crystal & space group & case & theory & mean IS (vs. metallic Ir) [mm/s] \\
\hline
tetragonal Sc2HfIr9 & P4/mmm & 193Ir Mössbauer spectrum & r²SCAN & 0.62 \\